DFT results

Crystal & Space group & Functional & Result \\
\hline
cubic SiO2 & Ia-3d & r2SCAN & ⟨q_Bader⟩(Si) 3.37 e; ⟨q_Bader⟩(O) -1.68 e \\
rhombohedral K2Sn2O3 & - & r2SCAN & ⟨q_Bader⟩(K) 0.82 e; ⟨q_Bader⟩(Sn) 1.25 e; ⟨q_Bader⟩(O) -1.38 e \\
monoclinic RbLuGeS3 & P2_1/m & r²SCAN+rVV10 & ⟨q_Bader⟩(Rb) 0.83 e; ⟨q_Bader⟩(Lu) 1.97 e; ⟨q_Bader⟩(Ge) 0.75 e; ⟨q_Bader⟩(S) -1.18 e \\
orthorhombic Sr2Ag7 & Cmcm & r2SCAN & ⟨q_Bader⟩(Sr) 1.36 e; ⟨q_Bader⟩(Ag) -0.39 e \\
monoclinic Ni2Pd8Al & C2/m & r2SCAN & ⟨q_Bader⟩(Ni) 0.37 e; ⟨q_Bader⟩(Pd) -0.32 e; ⟨q_Bader⟩(Al) 1.82 e \\
rhombohedral CaPt6Al12 & R-3m & r2SCAN & ⟨q_Bader⟩(Ca) 1.37 e; ⟨q_Bader⟩(Pt) -3.65 e; ⟨q_Bader⟩(Al) 1.71 e \\
tetragonal SrAl2Ge2 & I4/mmm & r2SCAN & ⟨q_Bader⟩(Sr) 1.44 e; ⟨q_Bader⟩(Al) 1.69 e; ⟨q_Bader⟩(Ge) -2.41 e \\
Y2PdAg & Fm-3m & r2SCAN & ⟨q_Bader⟩(Y) 1.63 e; ⟨q_Bader⟩(Pd) -1.84 e; ⟨q_Bader⟩(Ag) -1.41 e \\
monoclinic LiBiSn2Se4 & P2/m & r²SCAN+rVV10 & ⟨q_Bader⟩(Li) 0.90 e; ⟨q_Bader⟩(Bi) 1.06 e; ⟨q_Bader⟩(Sn) 0.96 e; ⟨q_Bader⟩(Se) -0.97 e \\
tetragonal Y2Zn5Al3 & P-4m2 & r2SCAN & ⟨q_Bader⟩(Y) 1.63 e; ⟨q_Bader⟩(Zn) -0.68 e; ⟨q_Bader⟩(Al) 0.05 e \\
monoclinic KGaP2S7 & C2 & r2SCAN & ⟨q_Bader⟩(K) 0.88 e; ⟨q_Bader⟩(Ga) 1.40 e; ⟨q_Bader⟩(P) 1.60 e; ⟨q_Bader⟩(S) -0.78 e \\
rhombohedral YMg16Al12 & R3m & r2SCAN & ⟨q_Bader⟩(Y) 1.26 e; ⟨q_Bader⟩(Mg) 1.35 e; ⟨q_Bader⟩(Al) -1.90 e \\
orthorhombic Nb2N & Pnnm & r2SCAN & ⟨q_Bader⟩(Nb) 0.88 e; ⟨q_Bader⟩(N) -1.76 e \\
monoclinic Pu(SO4)(TeO3) & P2_1/c & r²SCAN+rVV10 & ⟨q_Bader⟩(Pu) 2.62 e; ⟨q_Bader⟩(Te) 2.47 e; ⟨q_Bader⟩(S) 4.07 e; ⟨q_Bader⟩(O) -1.31 e \\
CaIr2B2 & Fddd & r2SCAN & ⟨q_Bader⟩(Ca) 1.47 e; ⟨q_Bader⟩(Ir) -0.86 e; ⟨q_Bader⟩(B) 0.12 e \\
monoclinic K2PbPuSe4 & P2/m & r²SCAN+rVV10 & ⟨q_Bader⟩(K) 0.80 e; ⟨q_Bader⟩(Pb) 0.96 e; ⟨q_Bader⟩(Pu) 1.83 e; ⟨q_Bader⟩(Se) -1.10 e \\
orthorhombic GaTiSe3 & Pnma & r²SCAN+rVV10 & ⟨q_Bader⟩(Ga) 1.05 e; ⟨q_Bader⟩(Ti) 1.61 e; ⟨q_Bader⟩(Se) -0.89 e \\
tetragonal Zr2Ni2In & P4/mbm & r2SCAN & ⟨q_Bader⟩(Zr) 1.50 e; ⟨q_Bader⟩(Ni) -1.26 e; ⟨q_Bader⟩(In) -0.48 e \\
cubic LiCu2Si & Fm-3m & r2SCAN & ⟨q_Bader⟩(Li) 0.84 e; ⟨q_Bader⟩(Cu) -0.27 e; ⟨q_Bader⟩(Si) -0.31 e \\
orthorhombic Rh3PdSb2 & Pmc2_1 & r2SCAN & ⟨q_Bader⟩(Rh) -0.36 e; ⟨q_Bader⟩(Pd) -0.21 e; ⟨q_Bader⟩(Sb) 0.64 e \\
RbK2TeF & P4/mmm & r²SCAN+rVV10 & ⟨q_Bader⟩(Rb) 0.78 e; ⟨q_Bader⟩(K) 0.81 e; ⟨q_Bader⟩(Te) -1.52 e; ⟨q_Bader⟩(F) -0.88 e \\
orthorhombic CoRhIr & Imm2 & r2SCAN & ⟨q_Bader⟩(Co) 0.43 e; ⟨q_Bader⟩(Rh) -0.09 e; ⟨q_Bader⟩(Ir) -0.34 e \\
cubic Zr4Sb3 & I-43d & r2SCAN & ⟨q_Bader⟩(Zr) 1.18 e; ⟨q_Bader⟩(Sb) -1.57 e \\
InAs & - & r²SCAN+rVV10 & ⟨q_Bader⟩(In) 0.84 e; ⟨q_Bader⟩(As) -0.84 e \\
monoclinic C12H18BrNO3 & P2_1 & r²SCAN+rVV10 & ⟨q_Bader⟩(C) 0.36 e; ⟨q_Bader⟩(H) 0.04 e; ⟨q_Bader⟩(O) -1.19 e; ⟨q_Bader⟩(N) -1.27 e; ⟨q_Bader⟩(Br) -0.21 e \\
BaPt2ZnAl & I-4m2 & r2SCAN & ⟨q_Bader⟩(Ba) 1.28 e; ⟨q_Bader⟩(Pt) -1.75 e; ⟨q_Bader⟩(Zn) 0.43 e; ⟨q_Bader⟩(Al) 1.79 e \\
cubic CaFeAl3 & Pm-3m & r2SCAN & ⟨q_Bader⟩(Ca) 1.31 e; ⟨q_Bader⟩(Fe) -4.65 e; ⟨q_Bader⟩(Al) 1.12 e \\
Sc3MgZn4 & I4/mmm & r2SCAN & ⟨q_Bader⟩(Sc) 1.43 e; ⟨q_Bader⟩(Mg) 1.53 e; ⟨q_Bader⟩(Zn) -1.46 e \\
tetragonal Y3Rh4In & P4/mmm & r2SCAN & ⟨q_Bader⟩(Y) 1.61 e; ⟨q_Bader⟩(Rh) -1.30 e; ⟨q_Bader⟩(In) 0.35 e \\
monoclinic RbMnICl2 & P2_1/m & r²SCAN+U+rVV10 & ⟨q_Bader⟩(Rb) 0.85 e; ⟨q_Bader⟩(Mn) 1.37 e; ⟨q_Bader⟩(I) -0.70 e; ⟨q_Bader⟩(Cl) -0.76 e \\
orthorhombic Ba3In4Bi4 & Immm & r²SCAN+rVV10 & ⟨q_Bader⟩(Ba) 1.27 e; ⟨q_Bader⟩(In) 0.01 e; ⟨q_Bader⟩(Bi) -0.96 e \\
monoclinic Zn(NH3)2Cl & C2/c & r²SCAN+rVV10 & ⟨q_Bader⟩(Zn) 0.60 e; ⟨q_Bader⟩(N) -1.22 e; ⟨q_Bader⟩(H) 0.44 e; ⟨q_Bader⟩(Cl) -0.78 e \\